Computed values

At the DFT (r2SCAN) level, a neutral Zr-on-Au antisite in ZrAuIn (space group P63/mmc) (36-atom cell) shows a mean outward shift of the defect site's first shell of neighbours of -0.004 Å and a largest shift of a host atom of 0.166 Å.
According to hybrid DFT (HSE06), a (100) slab of magnesium silver gallium selenide Mg$_2$AgGaSe$_4$ (space group I$\bar{4}$2m, tetragonal) (14.9 Å thick film) has a calculated smallest direct gap of 1.959 eV.
At the rVV10 level, the niobium platinum sulfide Nb$_3$PtS$_8$ (space group P$\bar{3}$m1, trigonal) shows a formation energy of -0.88 eV per atom.
At the rVV10 level, a neutral Cu-on-Hf antisite in Cu2HfSe3 (space group P21/m) (24-atom cell, from the pure elements) shows a formation energy of 3.75 eV.
According to DFT (r2SCAN), a neutral Zn vacancy (site 2 of 5) in MgZn5O6 (space group Pm) (24-atom cell, from the pure elements) has a formation energy of 6.04 eV.
At the hybrid DFT (HSE06) level, a (100) slab of vanadium germanide V$_5$Ge (space group Cmmm, orthorhombic) (10.3 Å thick film) shows a work function of 4.92 eV.
According to DFT-PBEsol, ordered Mg$_{0.4}$Zn$_{0.6}$S$_{0.8}$Se$_{0.2}$ (space group I$\bar{4}$m2, tetragonal) has a shear modulus (Hill average) of 24.14 GPa, a Young's modulus (Hill average) of 64.63 GPa, an elastic constant C11 of 110.8 GPa, an elastic constant C12 of 32.18 GPa and an elastic constant C13 of 56.06 GPa.
At the DFT (r2SCAN) level, the intermetallic Au$_3$Ag$_5$(100) surface (space group I$\bar{4}$m2, tetragonal) (8.1 Å thick film) shows a surface energy of 1.05 J/m².
At the hybrid DFT (HSE06) level, the neutral B vacancy (VB) in barium rhodium boride BaRh$_2$B$_2$ (space group I4/mmm, tetragonal) (25 atoms/cell) shows a density of states within about 0.4 eV of the Fermi level of 0.304 states/eV per atom.
At the DFT-PBEsol level, Ti-site Cr (CrTi) in intermetallic TiIrRhGa (space group I$\bar{4}$m2, tetragonal) (1-in-8 replacement) shows a lattice constant a of 4.055 Å, a lattice constant c of 6.767 Å, a mean distance from the doped site to its 12 nearest neighbours of 2.698 Å and a change in volume per atom of -0.520 %.
According to r2SCAN+rVV10, V substituting for Ta in A15 Ta3Au (space group Pm-3n) (1 in 24) has a density of states within about 0.4 eV of the Fermi level of 1.016 states/eV per atom, a spin polarisation near the Fermi level of 5.01 %, a net spin moment of the cell of 4.712 μB and a largest spin moment on one atom of 1.418 μB.
According to DFT (r2SCAN), LiNbO3-type MgTiO3 (space group R3c) has an onset of strong absorption (10 per μm) of 4.010 eV, a reflectance at 589 nm of 15.76 %, a refractive index at 589 nm of 2.317, an extinction coefficient at 589 nm of 0.000, a refractive index at 193 nm of 2.024 and an extinction coefficient at 193 nm of 0.699. When MgTiO3 (geikielite (hexagonal), R-3) is measured, the refractive index is 2.19 (mean index).